## Ba6Sc2Al4O15 (barium scandium aluminum oxide) (space group P2/c), lanthanum atom occupying a barium lattice site, on the 4g position, fractional coordinates 0.5, 0.25, 0.58
r²SCAN with HSE06 band edges results
zero-phonon line for hole capture in charge state 0: 4.83 eV
structural relaxation energy after a defect of charge 0 captures a hole: 1.18 eV
⟨ħω⟩ (h⁺ capture, initial q = 0): 62 meV
Huang–Rhys factor (lower bound) for hole capture in the 0 charge state: 18.9
classical activation energy for non-radiative capture of a hole by the defect with charge 0: 2.83 eV
PL band maximum ħω_max for radiative capture of a VBM hole in charge state 0: 3.65 eV

## GeSi3O8 (space group P3221), phosphorus atom occupying a silicon lattice site, 3a: 0.73, 0, 2/3
r²SCAN with HSE06 band edges results
zero-phonon line for hole capture in charge state -1: 4.86 eV
structural relaxation energy after a defect of charge -1 captures a hole: 2.07 eV
PL band maximum ħω_max for radiative capture of a VBM hole in charge state -1: 2.78 eV
PL band width W(300 K) for hole capture by the -1 state: 0.90 eV

## Al6C3N2 (space group R-3m), oxygen atom occupying a nitrogen lattice site, defect formation energy minimized over growth conditions
r²SCAN with HSE06 band edges results
remark: further charges may be stable
ΔHf (EF = E_VBM + Eg/2): 0.44 eV

## SrRuO3 (strontium ruthenium oxide) (space group C2/m), (100) surface, O termination above Sr
r2SCAN meta-GGA results
surface energy γ: 0.82 J m⁻²

## MgIn2Se2S2 (space group R-3m), (0001) surface, ending in Se over In, from the bulk band edges
r²SCAN+rVV10 results
CBM depth below vacuum: 4.39 eV

## ZnSnF6 (space group R-3), (10-14) surface, ending in half a plane of F over half a plane of F and ZnSnF2
r2SCAN meta-GGA results
surface energy γ: 0.71 J m⁻²

## monoclinic SiP2O7, (100) surface, 2 O termination above O and O, from the bulk band edges
r2SCAN meta-GGA results
CBM depth below vacuum: 2.35 eV

## ZnTa2N4 (zinc tantalum nitride) (space group Fd-3m)
r2SCAN meta-GGA results
atomization energy per atom with SOC: 6.08 eV atom⁻¹